DFT results

additional N atom in a-TaC, gas-phase N2 in equilibrium with the half-filled most stable site, ideal-gas approximation, mean over simulation cells by r2SCAN (remark: not checked against measurements; the glass itself settled at a site, which makes this unsure; a cell of the glass isn't fully settled; a most stable site has a host atom moved to another place, and a lower one may have been missed; a site's energy may be too low, if the glass itself settled; a learned potential made the glass) => log10 of the gas pressure in bar (25 °C) -56.9, log10 of the gas pressure in bar (100 °C) -43.7, log10 of the gas pressure in bar (400 °C) -20.3
additional Cl atom in a-Ru72B28, gas-phase Cl2 in equilibrium with the half-filled most stable site, ideal-gas approximation, mean over simulation cells by RPBE on rescaled r2SCAN geometries (remark: not checked against measurements; a most stable site has a host atom moved to another place, and a lower one may have been missed; a site's energy may be too low, if the glass itself settled; a cell of the glass isn't fully settled; a learned potential made the glass) => log10 of the gas pressure in bar (25 °C) 86.5, log10 of the gas pressure in bar (100 °C) 71.0, log10 of the gas pressure in bar (400 °C) 43.5
an extra S atom in amorphous Ti37Al27C36, mean over cells, most stable site half filled in equilibrium with ideal triplet S2 gas by r2SCAN (remark: not checked against measurements; a site's energy may be too low, if the glass itself settled; a cell of the glass isn't fully settled; a most stable site has a host atom moved to another place, and a lower one may have been missed; the glass itself settled at a site, which makes this unsure; a learned potential made the glass) => log10 of the gas pressure in bar (25 °C) -64.1, log10 of the gas pressure in bar (100 °C) -49.2, log10 of the gas pressure in bar (400 °C) -22.9